Crystal; Symmetry; Case; Functional; Directionally averaged hole effective mass (harmonic mean) [m_e]
KBiO2; R-3m, No. 166; on the lattice of RbBiO2; revPBE+D3(BJ); 2.778